With PBEsol, we obtain for the (100) face of tetragonal ordered Ba0.5Ca0.5 (space group P4/nmm) (9.3-Å-thick slab) an electron work function of 2.56 eV.